{"compound": "Ni₂Fe₃", "space_group": "Immm, #71", "method": "PBEsol+DMFT", "maximum dynamically screened moment of a d shell in the paramagnetic state [μ_B]": 2.010, "highest instantaneous on-site magnetic moment of the d electrons [μ_B]": 2.470}